AlN (wurtzite), Zn content 8.33% and Zr content 8.33% of cation sites, (0001) film at -2% biaxial strain, one quasi-random Al40Zn4Zr4N48 cell, single domain
functional: r2SCAN+rVV10
remark: this method missed its lab check
effective d$_{33}$ of a film clamped by its substrate, along the film normal: 3.71 pm/V

Mg-doped polar orthorhombic HfO$_{2}$ (Pca2₁) with Mg on 3.12% of cation sites and charge-compensating vacancies on 1.56% of O sites, (111) film at +1% biaxial strain, one quasi-random Hf31MgO63 cell, single domain, axis 1 the long one and 3 along the polarization as counted from fluorite
functional: PBEsol
remark: not checked against measurements
effective d$_{33}$ of a film clamped by its substrate, along the film normal: -0.96 pm/V

Y-doped polar orthorhombic HfO$_{2}$ (Pca2₁) with Y on 6.25% of cation sites and charge-compensating vacancies on 1.56% of O sites, (001) film at +2% biaxial strain, one quasi-random Hf30Y2O63 cell, single domain, axis 1 the long one and 3 along the polarization as counted from fluorite
functional: PBEsol
remark: not checked against measurements
effective d$_{33}$ of a film clamped by its substrate, along the film normal: -5.58 pm/V

wurtzite GaN with B on 8.33% of the cation sites, (0001) film at -2% biaxial strain, one quasi-random Ga44B4N48 cell, single domain
functional: r2SCAN+rVV10
remark: this method missed its lab check
effective d$_{33}$ of a film clamped by its substrate, along the film normal: 0.55 pm/V

polar orthorhombic Hf$_{0.5}$Zr$_{0.5}$O$_{2}$ with Ge substituting for 6.25% of the cations, (111) film at +1% biaxial strain, one quasi-random Hf15Zr15Ge2O64 cell, single domain, axis 1 the long one and 3 along the polarization as counted from fluorite
functional: LDA
remark: not checked against measurements
effective d$_{33}$ of a film clamped by its substrate, along the film normal: -1.60 pm/V

wurtzite AlN with Sc on 50% of the cation sites, (0001) film at -3% biaxial strain, one quasi-random Al24Sc24N48 cell, single domain
functional: r²SCAN
remark: not checked against measurements
effective d$_{33}$ of a film clamped by its substrate, along the film normal: 10.66 pm/V

La-doped polar orthorhombic ZrO$_{2}$ (Pca2₁) with La on 6.25% of cation sites and charge-compensating vacancies on 1.56% of O sites, (001) film at -1% biaxial strain, one quasi-random Zr30La2O63 cell, single domain, axis 1 the long one and 3 along the polarization as counted from fluorite
functional: r2SCAN+rVV10
remark: not checked against measurements
effective d$_{33}$ of a film clamped by its substrate, along the film normal: -3.94 pm/V

w-Al$_{0.67}$Sc$_{0.33}$N:La with La at 8.33% of cation sites, (0001) film at -3% biaxial strain, one quasi-random Al28Sc16La4N48 cell, single domain
functional: r2SCAN+rVV10
remark: this method missed its lab check
effective d$_{33}$ of a film clamped by its substrate, along the film normal: 6.65 pm/V

wurtzite AlN with Mg on 16.7% of the cation sites and Si on 16.7% of the cation sites, (0001) film at +2% biaxial strain, one quasi-random Al32Mg8Si8N48 cell, single domain
functional: r²SCAN
remark: the same calculation in r2SCAN+rVV10 missed its lab check
effective d$_{33}$ of a film clamped by its substrate, along the film normal: 6.11 pm/V

w-Al$_{0.67}$Sc$_{0.33}$N:Y with Y at 16.7% of cation sites, (0001) film at -3% biaxial strain, one quasi-random Al24Sc16Y8N48 cell, single domain
functional: PBEsol
remark: the same calculation in r2SCAN+rVV10 missed its lab check
effective d$_{33}$ of a film clamped by its substrate, along the film normal: 11.01 pm/V

w-Al$_{0.75}$Sc$_{0.25}$N:La with La at 8.33% of cation sites, (0001) film at +3% biaxial strain, one quasi-random Al32Sc12La4N48 cell, single domain
functional: LDA
remark: the same calculation in r2SCAN+rVV10 missed its lab check
effective d$_{33}$ of a film clamped by its substrate, along the film normal: 22.42 pm/V

wurtzite GaN with Mg on 16.7% of the cation sites and Hf on 16.7% of the cation sites, (0001) film at -2% biaxial strain, one quasi-random Ga32Mg8Hf8N48 cell, single domain
functional: r2SCAN+rVV10
remark: this method missed its lab check
effective d$_{33}$ of a film clamped by its substrate, along the film normal: 3.57 pm/V

w-AlN, (0001) film at +1% biaxial strain, single domain
functional: r²SCAN
remark: not checked against measurements
effective d$_{33}$ of a film clamped by its substrate, along the film normal: 4.65 pm/V

polar orthorhombic (Pca21) Hf0.5Zr0.5O2 with Al on 12.5% of the cation sites, Ti on 6.25% of the cation sites and compensating vacancies on 3.12% of the O sites, stress-free, one quasi-random Hf13Zr13Al4Ti2O62 cell, single domain, axis 1 the long one and 3 along the polarization as counted from fluorite
functional: PBEsol
remark: not checked against measurements; a more distorted form of the stress-free polar phase is lower
clamped-film piezoelectric coefficient d33,f along c: -7.08 pm/V

polar orthorhombic (Pca21) ZrO2 with Al on 6.25% of the cation sites and compensating vacancies on 1.56% of the O sites, (111) film at +1% biaxial strain, one quasi-random Zr30Al2O63 cell, single domain, axis 1 the long one and 3 along the polarization as counted from fluorite
functional: PBEsol
remark: not checked against measurements
effective d$_{33}$ of a film clamped by its substrate, along the film normal: -0.88 pm/V

polar orthorhombic HfO$_{2}$ with Ce substituting for 6.25% of the cations, (001) film at +2% biaxial strain, one quasi-random Hf30Ce2O64 cell, single domain, axis 1 the long one and 3 along the polarization as counted from fluorite
functional: PBEsol
remark: not checked against measurements
effective d$_{33}$ of a film clamped by its substrate, along the film normal: -6.00 pm/V